DFT results

Ir (space group No. 225), Be replacing Ir at the peak of the γ-surface path for a 1/6[11-2] displacement on (111)
functional: DFT (r2SCAN)
beryllium Bader net charge at the nearest site to the fault plane: 1.61 e
d_NN(Be), site closest to fault plane: 2.6 Å
Q_Bader(Be), far from the fault: 1.63 e
d_NN(Be) far from the fault: 2.68 Å
relaxation volume at a bulk-like site far from the fault plane: -3.7 Å³

wurtzite BeO (space group P63mc), F on O's site, charge +1, atom: Be with 3 O at 1.59 to 1.60 Å and 1 F at 1.80 Å, 1.8 Å from the defect
functional: DFT (r2SCAN)
Be Bader charge q (ground state): 1.72 e
change in Be Bader charge relative to the perfect crystal: 0.00 e

AlN (space group No. 186), substitutional Be on the Al site at the (10-10) IDB*, net charge -1 e
functional: DFT (r2SCAN)
beryllium Bader net charge at the nearest site to the fault plane: 1.73 e
d_NN(Be), site closest to fault plane: 1.816 Å
Q_Bader(Be), far from the fault: 1.74 e
d_NN(Be) far from the fault: 1.824 Å

InAs (space group F-43m), Be on In's site at the antiphase boundary on (110), after sliding sideways from the ideal structure, charge -1
functional: DFT (r2SCAN)
beryllium Bader net charge at the nearest site to the fault plane: 1.50 e
d_NN(Be), site closest to fault plane: 2.294 Å
Q_Bader(Be), far from the fault: 1.57 e
d_NN(Be) far from the fault: 2.333 Å

Au (space group No. 225), Be replacing Au at the peak of the γ-surface path for a 1/6[11-2] displacement on (111)
functional: DFT (r2SCAN)
beryllium Bader net charge at the nearest site to the fault plane: 1.57 e
d_NN(Be), site closest to fault plane: 2.474 Å
Q_Bader(Be), far from the fault: 1.56 e
d_NN(Be) far from the fault: 2.417 Å
relaxation volume at a bulk-like site far from the fault plane: -4.0 Å³

an extra Be atom in hydrogenated amorphous silicon carbonitride (SiCN:H) with 39% H, charge 0, mean over cells
functional: DFT (r2SCAN)
remark: the glass is a bond-switching model
Bader charge of Be at the start of migration: 1.70 e
total magnetization at the starting point of the migration path: 0 μ_B
nearest-neighbor distance of Be in the initial state of migration: 1.42 Å
strain energy of the glass in the initial state of migration: 5.06 eV